First-principles data

Task: estimate the r2SCAN+rVV10 result for antipolar orthorhombic Pbca Hf0.5Zr0.5O2 with an yttrium cation fraction of 12.5% and a compensating oxygen-vacancy concentration of 3.12% of O sites (Hf14Zr14Y4O62 SQS supercell, one configuration, matched to the polar phase's (111) plane at -2% biaxial strain, own lowest-energy orientation).
Answer: mean Bader charge on Y atoms 2.25 e, mean Bader charge on Hf atoms 2.72 e, mean Bader charge on Zr atoms 2.68 e and mean Bader charge on O atoms -1.36 e

Q: What does r2SCAN give for a fluorine interstitial in trigonal Nb2N (P-31m) (HF/H2 atmosphere at 1 bar per gas, in the absence of compound formation) (remark: not checked against measurements)?
A: The base-10 logarithm of the solid solubility of fluorine at 100 °C in atoms per matrix atom is -31.0, the base-10 logarithm of the solid solubility of fluorine at 400 °C in atoms per matrix atom is -19.5 and the base-10 logarithm of the solid solubility of fluorine at 800 °C in atoms per matrix atom is -14.0.